DFT results

AlCl3 adsorbed on Al-terminated RuAl(100) precovered with 2.5 acac per nm², 1.61 nm² cell, acac: acetylacetonate; rev-vdW-DF2; q<sub>ads</sub> (Bader) -0.10 e; work function change upon adsorption, ΔΦ 0.32 eV; highest adsorbate normal-mode frequency (harmonic approximation) 473 cm-1
reaction Ru(cymene)(tmm)* → Ru(CH2C(CH)CH2)(cymene)* + H* on Ru(0001) precovered with 1.9 tmm per nm², 1.59 nm² cell, cymene: p-cymene, tmm: trimethylenemethane; optB88-vdW//rev-vdW-DF2 (remark: the same calculation in rev-vdW-DF2 missed its lab check on clean surfaces' barriers; the barrier may be too low, as DFT didn't follow the whole path; any barrier to entering the layer is left out); energy of the activated complex relative to the reactant in the gas phase -0.62 eV
Ta–O bond cleavage in TaO(OH)<sub>2</sub>-OTaO(OH)<sub>2</sub> (a cluster model of Ta<sub>2</sub>O<sub>5</sub>) by F⁻ in aqueous solution, 4 additional explicit water molecules, 1 M etchant, pathway in which the metal first binds the incoming group; PBE0-D3(BJ)/SMD//B3LYP-D4 (remark: this method missed its lab check; includes the metal's uptake of water; the metal may hold too few waters; forms with a further bridge, which can be much lower, were left out); product-complex free energy at 25 °C, referenced to the free reactants -73.4 kJ mol⁻¹
rhodium aluminide (RhAl) (space group Pm-3m), iridium impurity atoms dissolved, chemical potentials bounded by the elemental phases or spontaneous vacancy formation, competing compounds not considered; RPBE on r²SCAN geometries (remark: the same calculation in r2SCAN missed its lab check; this route is in doubt); equilibrium E<sub>a</sub> for Al-vacancy-assisted diffusion from the ground-state site, Rh-rich 2.96 eV; Q (V_Al mechanism, equilibrium, Al-rich, from the most stable site) 7.72 eV
cubic yttria (space group Ia-3), aluminum–oxygen defect pair (Al<sub>Y</sub>–O<sub>i</sub>), charge +2, C1 symmetry, local vibrational mode: the 3rd highest of 3; r²SCAN (remark: may lie within the host's longitudinal optical band); fractional contribution of the defect's aluminum atom to the kinetic energy of the mode 0.26; kinetic energy distribution (KED) fraction for the more strongly contributing of 2 O atoms located 1.84 Å from the defect Al 0.17; fractional contribution of the defect's oxygen atom to the kinetic energy of the mode 0.14; fraction of the mode's kinetic energy on an O atom 1.84 Å from the defect's Al (smaller fraction of 2 such atoms) 0.14; modal KE fraction (O neighbor, 1.46 Å from defect O) 0.07; modal KE fraction (O neighbor, 1.45 Å from defect O) 0.07
MgCp2 adsorbed on bare monoclinic ZrO2(-111), adsorbed as the whole molecule, 0.75 per square nanometre; r²SCAN+rVV10 (remark: partly dissociated, with a bond stretched by over 18%); surface deformation energy 1.64 eV; molecular deformation energy on adsorption 3.37 eV; interaction energy of the strained adsorbate and surface in the distortion/interaction analysis -7.51 eV; E<sub>ads</sub>,nl (nonlocal dispersion part of the adsorption energy) -0.86 eV
F-43m BAs with [Te_As] = 1.1×10²¹ cm⁻³ (3.12% of As sites), non-SOC calculation, ordered array of neutral impurities, host at its undoped r2SCAN lattice constants; HSE06 on r²SCAN geometries (remark: this method missed its lab check); Fermi level relative to the valence band maximum 2.059 eV; optical (conductivity) effective mass of electrons 0.370 m_e; Drude plasma frequency 2.06 eV
clean Mo(110), band of the antisymmetric Mo-N stretch of N bonded to two C and two Mo (mixed with the skeletal bend at N bonded to two C and two Mo; one mode per cell) at the reacting site before the step NMe2* → NMe* + CH3* (earlier: NMe2 is adsorbed alone), cell area 1.1 nm²; r²SCAN+rVV10; d<sub>avg</sub> of the bonds involved in the stretching mode 2.202 angstrom; bond-parallel Cartesian force constant k<sub>∥</sub> between the two bonded atoms 5.6 eV/Å²; share of the assigned vibration in the band 41 %
N dangling bond (backed by two Si) with added H near the interface of SiO2 on Si3N4 (model 2), 1.6 angstroms inside the Si<sub>3</sub>N<sub>4</sub> (amorphous) from interface 2; r²SCAN (remark: one site in one model; a lower structure may be missing; not checked against measurements); reaction energy of passivation with H<sub>2</sub> as the atomic reservoir, E<sub>F</sub> at midgap of amorphous Si<sub>3</sub>N<sub>4</sub> (negative if exothermic) -1.24 eV
CO<sub>2</sub> adsorbed on amine-functionalized monoclinic HfO<sub>2</sub>(001) with bridging NH<sub>2</sub> and bridging OH at 3.8 and 3.8 per nm², respectively, adsorbed as the whole molecule, 0.95 per square nanometre; rev-vdW-DF2//r²SCAN+rVV10 (remark: not checked against measurements; the surface is metastable, as it has a lower form; at best metastable, as a reacted form is lower in r2SCAN+rVV10); ΔE<sub>ads</sub> (negative means binding) -0.25 eV
interstitial O near the interface of amorphous ZrO2 on amorphous Al2O3, 5.3 Å into the amorphous ZrO2 from interface 1, bonded to 1 O + 2 Zr at charge +2, bonded to 3 Zr at charge -2; HSE (remark: one site in one model; the defect moves or rebonds away from this site); M<sub>tot</sub> (spin) for charge state +2 0.00 μB; nearest-neighbour distance of the O atom (O–O), q = +2 1.421 angstrom; IAO partial charge on O (charge state +2) -0.48 e
argutite (germania), germanium-site silver, charge -1, spin 1, about D2h symmetry, nucleus: O with 3 Ge at 1.86 to 1.90 Å, 4.38 Å from the atom with the most spin, mean of 2 alike; r²SCAN on HSE06 geometries; ¹⁷O quadrupole coupling constant 7.59 MHz; Voronoi spin population of the atom 0.017 electrons
O vacancy in the vicinity of the a-SiO<sub>2</sub>/a-La<sub>2</sub>O<sub>3</sub> interface, 1.2 Å into the amorphous SiO2 from interface 1, total charge 0, reaction: Si-Si + H2O → Si-OH + H-Si; r²SCAN (remark: one path at one site in one model; a route with other bond changes is lower; the reactants have a lower arrangement; only H's modes are counted; not checked against measurements); ZPE(TS) − ZPE(initial state), H isotope -0.167 eV; ZPE correction to the forward barrier (D) -0.118 eV; zero-point correction to the reverse barrier with hydrogen -0.084 eV; zero-point shift of the backward barrier, ²H -0.060 eV; change in reaction energy due to zero-point energy, for hydrogen -0.083 eV; ZPE(final state) − ZPE(initial state), D isotope -0.058 eV
amorphous InGaZnO_x (In/Ga/Zn molar ratio 1/3/2), Ga atom (bonded to 5 O at 1.88 to 2.09 Å), non-defective cell, melt-quench realization 6; r²SCAN with semicore states (remark: such values missed their lab check; a learned potential made the glass); ⁷¹Ga quadrupolar coupling constant C_Q -14.5 MHz
perovskite (BaTiO<sub>3</sub>)_8 cell with 1 H inserted interstitially and Ga occupying 1 of the Ti positions, lowest-energy configuration found, zero stress, space group P1, pseudocubic axes with a ≤ b ≤ c; LDA (remark: not checked against measurements; the cell is polar, so this may be a frozen ferroelectric's response; includes local shifts around the defects); point-charge polarization with formal ionic charges 13.6 μC cm⁻²
bare Co(0001), C atom (bonded to H, 2 C and Pt, and to Co of the surface; one of 2 alike) of intact adsorbed Pt(MeCp)Me3, coverage 1.19 per nm²; r²SCAN ΔSCF on r²SCAN+rVV10 geometries (remark: its lab check passed, but had no case like this; at best metastable, as a reacted form is lower); C 1s binding energy (referenced to the Fermi level, calibrated to one measured line) 284.54 eV
α-cristobalite SiO2(101) with 4.9 single silanols per nm², reaction O-Co(C5H5)* + MeOH → O-Co(OMe)* + CpH (co-reactant's ligand exchange; following O-H* + CoCp2 → O-Co(C5H5)* + CpH; the grafted Co is bonded to one O and one OH of the surface), 1.63 nm² cell; ωB97M-V//r²SCAN+rVV10 (remark: r2SCAN+rVV10 missed its lab check on barriers; a spin crossing wasn't calculated; the reference surface isn't in its lowest form; the reference surface relaxed to a lower form); relative energy of the transition state (zero = separated reactants) 0.25 eV; backward barrier from the adsorbed products 0.64 eV
lone Pt adatom on 1.5% biaxially compressed Ta(110); transition-state theory on PBEsol with r²SCAN+rVV10's prefactor (remark: not checked against measurements); per-path rate constant for hopping in the lowest-barrier direction at 25 °C 12 s⁻¹; per-path rate constant for hopping in the lowest-barrier direction at 100 °C 1900 s⁻¹; per-path rate constant for hopping in the lowest-barrier direction at 250 °C 630000 s⁻¹; per-path rate constant for hopping in the lowest-barrier direction at 400 °C 1.6e+07 s⁻¹
an O vacancy with added H near the interface of SiO2 on the polar faces of GaN, 1.2 Å into the amorphous SiO2 from interface 1, the Ga face, (0001), of GaN against SiO2; TASK (remark: one site in one model; includes a wider rearrangement of the stack; the same calculation in HSE06 missed its lab check); thermodynamic charge transition level ε(+1/-1) referenced to the GaN valence band maximum 2.30 eV
transition state of the gas-phase protolysis Ti(CH3CH(CH3)O)4 + HI → Ti(CH3CH(CH3)O)3I + CH3CH(CH3)OH, singlet PES; ωB97X-D3(BJ); imaginary frequency magnitude 77 cm-1; Hirshfeld group charge Q of the atoms originating from the first reactant 0.11 e
beta-silicon nitride, oxygen–vacancy defect pair (O<sub>N</sub>–V<sub>N</sub>), 3-fold Si-coordinated N site (mean distance 1.73 Å) and 3-fold Si-coordinated N site (mean distance 1.74 Å), total magnetic moment 1 μB for q = -1 and 0 μB for q = -2; DD-r²SCAN; ΔQ (-1/-2) 2.27 amu^½ Å; maximum displacement of any atom between the q = -1 and q = -2 geometries 0.39 angstrom
hydroxylated α-Al2O3(0001), with 15.3 bridging OH per nm², reaction O-SiMe3* + WF6 → O-WF5* + SiMe3F (inhibitor's displacement; following O-H* + SiMe3(NMe2) → O-SiMe3* + HNMe2; the grafted Si is bonded to one O of the surface), 1.37 nm² cell; r²SCAN+rVV10 (remark: other bonds change too); zero-point energy correction to the reaction energy from the separated reactants to the separated products 0.02 eV
CH<sub>2</sub>CCHCCH* → CH<sub>2</sub>CCHCC* + H* on Al/Cu-terminated η2-CuAl(001) (axes b < c < a); rev-vdW-DF2; C–H distance in the transition state, breaking bond 1.57 angstrom; rigid-slab imaginary frequency at the first-order saddle point, given as a positive number 783 cm-1; net Bader charge of the adsorbate at the transition state -2.59 e; ΔE<sub>ZPE</sub>‡ for the forward reaction -0.17 eV
Co(CH<sub>2</sub>CHCH<sub>2</sub>)(CO)<sub>3</sub> on CH<sub>3</sub>-covered, Si-terminated CoSi<sub>2</sub>(111) (CH<sub>3</sub> coverage 5.4 nm⁻²), surface cell area 1.49 nm²; rev-vdW-DF2 (remark: this method missed its lab check on clean surfaces; the surface itself rearranges); binding energy to the surface (negative if bound) -1.70 eV